Calculated properties

LAK on r2SCAN geometries gives an O atom (bonded to 2 Ga and 1 Zn at 1.83 to 2.03 Å) in amorphous InGaZnO4 quenched at 270 K/ps (no defects, quench #8) (remark: such values missed their lab check; a learned potential made the glass) a ¹⁷O QCC (C_Q) of 4.01 MHz.